Task: estimate the PET-MAD-S 1.6+D3(BJ) (machine-learned potential) result for Ga₃AlN₃P in R3m, rhombohedral.
Answer: bulk modulus 156 GPa

Task: estimate the GAM result for a neutral Sr-on-La antisite (next to 1 La, 12 Rh and 3 Sr) in SrLa3Rh8 in R3m (36-atom cell, from the pure elements) (remark: doubtful: it includes the strain energy of another functional's geometry).
Answer: defect formation energy 1.66 eV

Task: estimate the r2SCAN+D3(BJ) result for Nb4ZnSnC2 in P-6m2.
Answer: energy of formation -0.48 eV/atom

Task: estimate the DFT-HSE06 result for the (100) surface of PtNi8 in I4/mmm (15.0 Å film) (remark: doubtful: the cells may be in different spin or electronic states, so their differences needn't come from the stated change).
Answer: density of states within about 0.2 eV of the Fermi level 0.207 states/eV per atom, spin polarisation near the Fermi level -3.10 % and largest spin moment on one atom 1.191 μB

Task: estimate the TM result for MgHf3Ti2Ni6 in Immm (remark: doubtful: it includes the strain energy of another functional's geometry).
Answer: energy of formation -0.35 eV/atom

Q: What does DFT-r2SCAN give for the (101) surface of Cu2PSe4 in I-42m (4.8 Å film)?
A: The mean distance to the nearest neighbour is 2.248 Å, the distance between the film's outermost nuclei is 3.488 Å and the shortest distance between two atoms is 2.184 Å.

Task: estimate the DFT-PBEsol result for B2 ScAg(110) surface (14.4 Å film).
Answer: density of states within about 0.2 eV of the Fermi level 1.030 states/eV per atom

Q: What does PBEsol+DMFT give for the (110) surface of Cs2TlMnCl6 in Fm-3m (11.2 Å film)?
A: The largest lasting moment of a d shell in the paramagnet is 4.781 μB and the largest instantaneous moment of a d shell is 4.803 μB.

Task: estimate the DFT-HSE06 result for Sc₄Rh₂AuCu(101̄0) surface in R3̄m, rhombohedral (5.3 Å film).
Answer: calculated band gap 0.00 eV

Task: estimate the DFT-PBEsol result for the V_O⁰ defect (site 2 of 6) in Sc₃ZrO₆ in P2₁/m, monoclinic (40-atom cell, from the pure elements).
Answer: defect formation energy 6.78 eV

Task: estimate the PBEsol+DMFT result for Mn₂Cr₃FeO₈ in R3̄m, rhombohedral.
Answer: largest lasting moment of a d shell in the paramagnet 4.795 μB and largest instantaneous moment of a d shell 4.816 μB

Task: estimate the PET-OMat-S (machine-learned potential) result for the Pb_Ge defect (next to 2 Ge, 4 Hf and 3 Zr) in HfZrGe₂ in Pmc2₁, orthorhombic (1 in 16).
Answer: substitution energy 2.10 eV